At the DD-r2SCAN + one-dimensional multiphonon theory with HSE06 coupling level, Mg on Si's site next to interstitial H in 4H-SiC in P63mc (on the quasi-cubic site of Si, net spin 2 μB at charge +1 and 1 μB at charge 0, in a metastable form at charge +1) (remark: from an extrapolated curve; near or past the s-wave limit, so it only shows fast capture; such values missed their lab check badly, and real capture can be far faster) shows a direct multiphonon capture cross-section at 300 K (hole capture at charge 0) of 3.4e-14 cm². According to DD-r2SCAN + one-dimensional multiphonon theory with HSE06 coupling, substitutional As on the N site paired with substitutional As on the N site in wurtzite GaN in P6₃mc (M_tot = 0 μ_B at q = +2, M_tot = 1 μ_B at q = +1) (remark: other routes probably dominate; such values missed their lab check badly, and real capture can be far faster) has a direct multiphonon capture cross-section at 300 K (electron capture at charge +2) of 5.7e-23 cm². At the r2SCAN + one-dimensional multiphonon theory with HSE06 coupling level, substitutional Ge on the Al site paired with a N vacancy defect in 2H-AlN (M_tot = 0 μ_B at q = -2, M_tot = 1 μ_B at q = -3) (remark: such values missed their lab check badly, and real capture can be far faster) shows a direct multiphonon capture cross-section at 300 K (electron capture at charge -2) of 7.6e-20 cm². According to HISS + one-dimensional multiphonon theory with HSE06 coupling, Zn on the Ga site paired with a Ga vacancy defect in ZnGaInO₄ in P2/m (ordered cations, spin moment of 1 μB in the -1 charge state and 0 μB in the -2 charge state) (remark: one charge is never the lowest (negative U); the spin is unsure; the pair isn't bound at some charges; from an extrapolated curve; other routes probably dominate; such values missed their lab check badly, and real capture can be far faster) has a direct multiphonon capture cross-section at 300 K (hole capture at charge -2) of 3.8e-16 cm². At the r2SCAN + one-dimensional multiphonon theory with HSE06 coupling level, a substitutional O impurity in diamond cubic Si in Fd3̄m (M_tot = 0 μ_B at q = 0, M_tot = 1 μ_B at q = -1) (remark: it has rearranged away from the named sites; from an extrapolated curve; such values missed their lab check badly, and real capture can be far faster) shows a direct multiphonon capture cross-section at 300 K (electron capture at charge 0) of 4.9e-15 cm². According to DD-r2SCAN + one-dimensional multiphonon theory with HSE06 coupling, substitutional Ag on the Zn site in sphalerite ZnSe (M_tot = 1 μ_B at q = 0, M_tot = 0 μ_B at q = -1) (remark: from an extrapolated curve; such values missed their lab check badly, and real capture can be far faster) has a direct multiphonon capture cross-section at 300 K (hole capture at charge -1) of 1.6e-16 cm². At the r2SCAN + one-dimensional multiphonon theory with HSE06 coupling level, substitutional Mg on the In site in bixbyite In₂O₃ in Ia3̄ (In site with O coordination number 6 and average bond distance 2.19 Å, supercell moment 1 μB for charge 0, 0 μB for charge -1, metastable atomic arrangement for charge -1) (remark: the same atoms are lower as another defect; the host also self-traps holes; from an extrapolated curve; near or past the s-wave limit, so it only shows fast capture; such values missed their lab check badly, and real capture can be far faster) shows a direct multiphonon capture cross-section at 300 K (hole capture at charge -1) of 6.8e-14 cm². According to DD-r2SCAN + one-dimensional multiphonon theory with HSE06 coupling, substitutional In on the Sn site in rutile SnO₂ in P4₂/mnm (M_tot = 2 μ_B at q = +1, M_tot = 1 μ_B at q = 0) (remark: from an extrapolated curve; such values missed their lab check badly, and real capture can be far faster) has a direct multiphonon capture cross-section at 300 K (hole capture at charge 0) of 8.5e-15 cm². At the DD-r2SCAN + one-dimensional multiphonon theory with HSE06 coupling level, substitutional Sr on the Hf site paired with a Li interstitial in monoclinic HfO₂ in P2₁/c (spin state with total moment 1 μB for defect charge 0 and 0 μB for defect charge -1, metastable form of the defect at charge -1) (remark: one charge is never the lowest (negative U); the host also self-traps holes; from an extrapolated curve; near or past the s-wave limit, so it only shows fast capture; such values missed their lab check badly, and real capture can be far faster) shows a direct multiphonon capture cross-section at 300 K (hole capture at charge -1) of 6.7e-14 cm². According to HISS + one-dimensional multiphonon theory with HSE06 coupling, Pb on Zr's site in monoclinic ZrO2 in P21/c (net spin 1 μB at charge -1 and 0 μB at charge -2) (remark: one charge is never the lowest (negative U); such values missed their lab check badly, and real capture can be far faster) has a direct multiphonon capture cross-section at 300 K (electron capture at charge -1) of 4.4e-21 cm². At the HSE06 + one-dimensional multiphonon theory level, substitutional S on the O site paired with a Ga vacancy defect in monoclinic Ga₂O₃ (occupying the Ga(4 O, mean 1.84 Å) and O(4 Ga, mean 2.01 Å) sites, net magnetization 1 μB in charge state +2 and 0 μB in charge state +1, metastable configuration in charge states +2 and +1) (remark: it has rearranged away from the named sites; one charge is never the lowest (negative U); the same atoms are lower as another defect; the host also self-traps holes; the repulsion is overstated; such values missed their lab check badly, and real capture can be far faster) shows a direct multiphonon capture cross-section at 300 K (hole capture at charge +1) of 1.5e-21 cm², a direct multiphonon capture cross-section at 150 K (hole capture at charge +1) of 3.8e-23 cm², a direct multiphonon capture cross-section at 450 K (hole capture at charge +1) of 9.4e-21 cm², a direct multiphonon capture coefficient at 300 K (hole capture at charge +1) of 9.2e-15 cm³/s and an activation energy of the capture cross-section near 300 K (hole capture at charge +1) of 0.12 eV. At the DD-r2SCAN + one-dimensional multiphonon theory with HSE06 coupling level, Co on Ge's site in rutile GeO2 in P42/mnm (net spin 2 μB at charge -1 and 3 μB at charge -2, in a metastable form at charge -1) (remark: a lower electronic state was found; other routes probably dominate; such values missed their lab check badly, and real capture can be far faster) shows a direct multiphonon capture cross-section at 300 K (electron capture at charge -1) of 1.6e-22 cm². At the DD-r2SCAN + one-dimensional multiphonon theory with HSE06 coupling level, substitutional Ru on the Zn site in B4 ZnO (spin state with total moment 4 μB for defect charge +2 and 5 μB for defect charge +1, metastable form of the defect at charge +2) (remark: a lower electronic state was found; one vibration describes it poorly; other routes probably dominate; such values missed their lab check badly, and real capture can be far faster) shows a direct multiphonon capture cross-section at 300 K (hole capture at charge +1) of 2.8e-22 cm². At the HSE06 + one-dimensional multiphonon theory level, substitutional F on the O site in zircon-type ZrSiO₄ (spin state with total moment 1 μB for defect charge 0 and 0 μB for defect charge -1, metastable form of the defect at charge 0) (remark: one charge is never the lowest (negative U); near or past the s-wave limit, so it only shows fast capture; such values missed their lab check badly, and real capture can be far faster) shows a direct multiphonon capture cross-section at 300 K (electron capture at charge 0) of 2.1e-14 cm², a direct multiphonon capture cross-section at 150 K (electron capture at charge 0) of 3.1e-14 cm², a direct multiphonon capture cross-section at 450 K (electron capture at charge 0) of 1.6e-14 cm², a direct multiphonon capture coefficient at 300 K (electron capture at charge 0) of 1.2e-07 cm³/s and an activation energy of the capture cross-section near 300 K (electron capture at charge 0) of -0.02 eV. At the HISS + one-dimensional multiphonon theory with HSE06 coupling level, substitutional Sn on the La site in hexagonal La₂O₃ (M_tot = 1 μ_B at q = -2, M_tot = 0 μ_B at q = -3) (remark: one charge is never the lowest (negative U); the same atoms are lower as another defect; such values missed their lab check badly, and real capture can be far faster) shows a direct multiphonon capture cross-section at 300 K (electron capture at charge -2) of 2.6e-17 cm². At the r2SCAN + one-dimensional multiphonon theory with HSE06 coupling level, Ru on Ti's site in rutile TiO2 in P42/mnm (net spin 2 μB at charge 0 and 1 μB at charge -1) (remark: depends on the cell's size; the host also self-traps holes; other routes probably dominate; such values missed their lab check badly, and real capture can be far faster) shows a direct multiphonon capture cross-section at 300 K (hole capture at charge -1) of 5.3e-23 cm². According to DD-r2SCAN + one-dimensional multiphonon theory with HSE06 coupling, substitutional C on the Si site paired with substitutional Hf on the Si site in β-Si₃N₄ in P6₃/m (spin state with total moment 1 μB for defect charge +1 and 0 μB for defect charge 0, metastable form of the defect at charge 0) (remark: such values missed their lab check badly, and real capture can be far faster) has a direct multiphonon capture cross-section at 300 K (hole capture at charge 0) of 8.3e-16 cm². According to HSE06 + one-dimensional multiphonon theory, Ta on Hf's site in HfZrO4 in Pc (net spin 2 μB at charge -1 and 1 μB at charge -2) (remark: one charge is never the lowest (negative U); from an extrapolated curve; such values missed their lab check badly, and real capture can be far faster) has a direct multiphonon capture cross-section at 300 K (electron capture at charge -1) of 1.2e-22 cm², a direct multiphonon capture cross-section at 450 K (electron capture at charge -1) of 3.1e-20 cm², a direct multiphonon capture coefficient at 300 K (electron capture at charge -1) of 1e-15 cm³/s and an activation energy of the capture cross-section near 300 K (electron capture at charge -1) of 0.42 eV. At the HSE06 + one-dimensional multiphonon theory level, substitutional C on the O site in corundum (Al₂O₃) (M_tot = 0 μ_B at q = +4, M_tot = 1 μ_B at q = +3) (remark: it has rearranged away from the named sites; the same atoms are lower as another defect; an unsure charge correction; the repulsion is overstated; such values missed their lab check badly, and real capture can be far faster) shows a direct multiphonon capture cross-section at 300 K (hole capture at charge +3) of 3.5e-22 cm², a direct multiphonon capture cross-section at 150 K (hole capture at charge +3) of 2.4e-24 cm², a direct multiphonon capture cross-section at 450 K (hole capture at charge +3) of 3.4e-21 cm², a direct multiphonon capture coefficient at 300 K (hole capture at charge +3) of 2.8e-15 cm³/s and an activation energy of the capture cross-section near 300 K (hole capture at charge +3) of 0.16 eV. According to HISS + one-dimensional multiphonon theory with HSE06 coupling, a substitutional C impurity paired with a substitutional N impurity in diamond-cubic Ge in Fd3̄m (M_tot = 1 μ_B at q = -2, M_tot = 0 μ_B at q = -3) (remark: it has rearranged away from the named sites; one charge is never the lowest (negative U); such values missed their lab check badly, and real capture can be far faster) has a direct multiphonon capture cross-section at 300 K (electron capture at charge -2) of 1.3e-16 cm². According to r2SCAN + one-dimensional multiphonon theory with HSE06 coupling, substitutional Si on the As site paired with an As vacancy defect in ZB GaAs (M_tot = 1 μ_B at q = +1, M_tot = 0 μ_B at q = 0) (remark: one charge is never the lowest (negative U); one vibration describes it poorly; one charge would lose its carrier to a band; such values missed their lab check badly, and real capture can be far faster) has a direct multiphonon capture cross-section at 300 K (hole capture at charge 0) of 4.1e-19 cm². At the HSE06 + one-dimensional multiphonon theory level, substitutional C on the B site in h-BN in P6₃/mmc (M_tot = 1 μ_B at q = 0, M_tot = 0 μ_B at q = -1) (remark: such values missed their lab check badly, and real capture can be far faster) shows a direct multiphonon capture cross-section at 300 K (electron capture at charge 0) of 2.2e-15 cm², a direct multiphonon capture cross-section at 150 K (electron capture at charge 0) of 1.1e-15 cm², a direct multiphonon capture cross-section at 450 K (electron capture at charge 0) of 3e-15 cm², a direct multiphonon capture coefficient at 300 K (electron capture at charge 0) of 2.4e-08 cm³/s and an activation energy of the capture cross-section near 300 K (electron capture at charge 0) of 0.02 eV. According to HSE06 + one-dimensional multiphonon theory, substitutional P on the S site in zinc-blende ZnS in F4̄3m (M_tot = 0 μ_B at q = +3, M_tot = 1 μ_B at q = +2) (remark: it has rearranged away from the named sites; one charge is never the lowest (negative U); one vibration describes it poorly; from an extrapolated curve; other routes probably dominate; such values missed their lab check badly, and real capture can be far faster) has a direct multiphonon capture cross-section at 300 K (electron capture at charge +3) of 5.6e-19 cm², a direct multiphonon capture cross-section at 150 K (electron capture at charge +3) of 5.1e-20 cm², a direct multiphonon capture cross-section at 450 K (electron capture at charge +3) of 4.2e-18 cm², a direct multiphonon capture coefficient at 300 K (electron capture at charge +3) of 1.5e-11 cm³/s and an activation energy of the capture cross-section near 300 K (electron capture at charge +3) of 0.12 eV. At the HSE06 + one-dimensional multiphonon theory level, substitutional Cu on the Y site in cubic Y₂O₃ (Y site with O coordination number 6 and average bond distance 2.28 Å, supercell moment 1 μB for charge +1, 2 μB for charge 0, metastable atomic arrangement for charge 0) (remark: the host also self-traps holes; such values missed their lab check badly, and real capture can be far faster) shows a direct multiphonon capture cross-section at 300 K (hole capture at charge 0) of 1.2e-15 cm², a direct multiphonon capture cross-section at 150 K (hole capture at charge 0) of 1.9e-15 cm², a direct multiphonon capture cross-section at 450 K (hole capture at charge 0) of 8.5e-16 cm², a direct multiphonon capture coefficient at 300 K (hole capture at charge 0) of 8.1e-09 cm³/s and an activation energy of the capture cross-section near 300 K (hole capture at charge 0) of -0.02 eV. At the HSE06 + one-dimensional multiphonon theory level, a Sb vacancy defect in zinc-blende GaSb in F4̄3m (M_tot = 0 μ_B at q = +1, M_tot = 1 μ_B at q = 0) (remark: one charge is never the lowest (negative U); the carrier changes its orbital on the way; one vibration describes it poorly; other routes probably dominate; such values missed their lab check badly, and real capture can be far faster) shows a direct multiphonon capture cross-section at 300 K (electron capture at charge +1) of 4.1e-15 cm², a direct multiphonon capture cross-section at 150 K (electron capture at charge +1) of 6e-15 cm², a direct multiphonon capture cross-section at 450 K (electron capture at charge +1) of 2.9e-15 cm², a direct multiphonon capture coefficient at 300 K (electron capture at charge +1) of 2.5e-07 cm³/s and an activation energy of the capture cross-section near 300 K (electron capture at charge +1) of -0.02 eV.